monoclinic Ba<sub>3</sub>CdF<sub>8</sub> (space group Pm), Ba-site Lu (Lu<sub>Ba</sub>) (site 1 of 3), 1/6 substitution / PBE+D3 (remark: doubtful: it includes the strain energy of another functional's geometry) / substitution energy -0.42 eV
trigonal GaAl<sub>5</sub>N<sub>6</sub> (space group P31m), N-site O (O<sub>N</sub>) (site 2 of 3), 1/18 substitution / SevenNet-0+D3(BJ) (machine-learned potential) / substitution energy -2.21 eV
diamond-cubic germanium (space group Fd-3m), substitutional P atom (P<sub>Ge</sub>), 1/32 substitution / r2SCAN meta-GGA / substitution energy 0.77 eV
rhombohedral ordered Mg<sub>0.5</sub>Hg<sub>0.5</sub>S (space group R3m), S-site Cl (Cl<sub>S</sub>) (next to 1 Hg and 3 Mg), 1/14 substitution / DFT (PBE) / substitution energy 0.16 eV
YSc2InN4 (space group I-4m2), Sn substituting for In, under -0.75% of biaxial strain in the (001) plane, 1 in 5 / r2SCAN+D3(BJ) / substitution energy 1.12 eV
IrO2 (space group P42/mnm), Ga substituting for Ir, 1 in 8 / DFT (PBEsol) / substitution energy -2.63 eV
SnPtS2Se2 (space group P3m1), V substituting for Sn, 1 in 4 / DFT (PBE) (remark: doubtful: it includes the strain energy of another functional's geometry) / substitution energy -1.13 eV
rhombohedral In<sub>3</sub>GaSe<sub>2</sub>S<sub>2</sub> (space group R3m), Se-site Te (Te<sub>Se</sub>) (next to 3 In), 1/8 substitution / r2SCAN+D4 (remark: doubtful: it includes the strain energy of another functional's geometry) / substitution energy 0.70 eV
hexagonal LiO (dilithium peroxide) (space group P-62m), O-site N (N<sub>O</sub>) (site 2 of 2), 1/18 substitution / DFT (PBE) (remark: doubtful: it includes the strain energy of another functional's geometry) / substitution energy 3.35 eV
rhombohedral Zr<sub>2</sub>MoRh<sub>3</sub> (space group R-3m), Zr-site Hf (Hf<sub>Zr</sub>), -1.5% biaxial strain in the (0001) plane (cubic {111}), 1 in 8 substituted / DFT (PBE) / substitution energy -0.01 eV
2H-TaS2 (space group P63/mmc), As substituting for S, 1 in 16 / SevenNet-0 (machine-learned potential) (remark: doubtful: it includes the strain energy of another functional's geometry) / substitution energy 1.25 eV
cubic Laves phase HfV<sub>2</sub>, Hf-site Ta (Ta<sub>Hf</sub>), 1/8 substitution / r2SCAN meta-GGA / substitution energy -0.52 eV
rhombohedral PdAu (space group R-3m), Au-site Zn (Zn<sub>Au</sub>), 1/16 substitution / MACE-MPA-0 (machine-learned potential) / substitution energy -1.03 eV
rock-salt indium mononitride (space group Fm-3m), In-site Sb (Sb<sub>In</sub>), 1/16 substitution / optB88-vdW (remark: doubtful: it includes the strain energy of another functional's geometry) / substitution energy 1.39 eV
spinel trisilicon tetranitride, Si-site Ge (Ge<sub>Si</sub>) (4-fold site), 1/12 substitution / DFT (PBE) / substitution energy 2.09 eV
SnGeTiSiO8 (space group Imm2), N substituting for O (next to 1 Ge, 1 Si and 1 Ti), 1 in 24 / r2SCAN meta-GGA (remark: doubtful: it includes the strain energy of another functional's geometry) / substitution energy 4.51 eV
CuAlCr4S8 (space group I-4m2), Cd substituting for Cr, 1 in 8 / r2SCAN meta-GGA (remark: doubtful: it includes the strain energy of another functional's geometry) / substitution energy 2.29 eV
NbMoS2Se2 (space group P-6m2), P substituting for Se, 1 in 8 / PET-OMat-S (machine-learned potential) (remark: doubtful: it includes the strain energy of another functional's geometry) / substitution energy 1.20 eV
AlScSe3 (space group P3m1, #156), Sn incorporated on the Al sublattice (SnAl), 1 in 7 / DFT-LDA (remark: doubtful: it includes the strain energy of another functional's geometry) / substitution energy 2.21 eV
rhombohedral InAlS<sub>3</sub> (space group R32), Al-site Ge (Ge<sub>Al</sub>), 1/6 substitution / RPBE / substitution energy 2.50 eV
tetragonal Hf<sub>4</sub>CN<sub>2</sub> (space group I4/mmm), N-site O (O<sub>N</sub>), 1/10 substitution / SevenNet-l3i5 (machine-learned potential) / substitution energy -0.83 eV
L12 ScPt<sub>3</sub> (space group Pm-3m), Sc-site Zr (Zr<sub>Sc</sub>), 1/8 substitution / DFT (PBE) / substitution energy -0.19 eV
metacinnabar (mercury(II) sulfide), S-site Se (Se<sub>S</sub>), 1/16 substitution / DFT-LDA / substitution energy 0.17 eV
tetragonal Sr<sub>2</sub>HfZrO<sub>6</sub> (space group I4/m), O-site N (N<sub>O</sub>) (2-fold site), 1/18 substitution / r2SCAN+D3(BJ) / substitution energy 5.78 eV
monoclinic Fe<sub>2</sub>TeSO<sub>8</sub>F<sub>2</sub> (space group C2), Fe-site Mg (Mg<sub>Fe</sub>), 1/4 substitution / r2SCAN+rVV10 (remark: doubtful: it includes the strain energy of another functional's geometry) / substitution energy -1.59 eV
tetragonal HfSiSe (hafnium silicon selenide) (space group P4/nmm), Se-site C (C<sub>Se</sub>), 1-in-16 doping, with -1% equibiaxial strain parallel to (001) / PW91 (remark: doubtful: it includes the strain energy of another functional's geometry) / substitution energy 3.10 eV
rhombohedral BiSbSe<sub>3</sub> (space group R3m), Sb-site Sn (Sn<sub>Sb</sub>), 1/7 substitution / PBE+D3(BJ) (remark: doubtful) / substitution energy -0.18 eV
Li7Pb2 (space group Cmmm), Sb substituting for Pb (next to 13 Li and 1 Pb), 1 in 8 / PW91 / substitution energy -1.16 eV
Al3PSb2 (space group Cm), Sn substituting for Al (next to 2 P and 2 Sb), 1 in 15 / PBE+D3(BJ) (remark: doubtful: it includes the strain energy of another functional's geometry) / substitution energy 1.07 eV
Cu2FeSnS4 (space group Fmm2), Sb substituting for Sn, 1 in 4 / PET-OMat-S (machine-learned potential) / substitution energy 0.89 eV
rock-salt scandium(III) nitride, Sc-site Hf (Hf<sub>Sc</sub>), 1/16 substitution / SevenNet-0 (machine-learned potential) / substitution energy -0.48 eV
rhombohedral ScNbCo<sub>2</sub>Sb<sub>2</sub> (space group R3m), Sc-site Hf (Hf<sub>Sc</sub>), 1/4 substitution / DFT-LDA / substitution energy 0.92 eV